Calculated properties

r2SCAN+rVV10 predicts that a short-circuited RuO₂(100)/ZrO₂(001)/RuO₂(100) capacitor with a polar Pca2_1 film and O-terminated electrodes (8 cation planes thick, rutile RuO2 strained to fit the film, abrupt single-domain model, polarization counted from cubic fluorite, polarity named as it started, at the interface that the polarization points toward) (remark: not checked against measurements; the film's middle turned into the tetragonal phase; an electrode reconstructed; the film reconstructed here) has a 2D density of Zr(film)···Ru(electrode) close contacts of 13.8 per nm², a shortest distance from a film zirconium atom to an electrode ruthenium atom of 2.71 Å and an average Zr–Ru contact length (Zr in the film, Ru in the electrode) of 3.27 Å. r2SCAN+rVV10 gives an orthorhombic (Pca2_1) Hf₀.₅Zr₀.₅O₂(111) ferroelectric capacitor with Ru(0001) electrodes at zero bias (6 cation planes thick, ordered alloy, hcp Ru strained to fit the film, abrupt single-domain model, polarization counted from cubic fluorite, with 1/4 O added for each outermost cation at its top interface, polarized toward the top interface, at the interface that the polarization points toward) (remark: not checked against measurements) a 2D density of Zr(film)···Ru(electrode) close contacts of 13.3 per nm², a shortest distance from a film zirconium atom to an electrode ruthenium atom of 3.13 Å and an average Zr–Ru contact length (Zr in the film, Ru in the electrode) of 3.32 Å.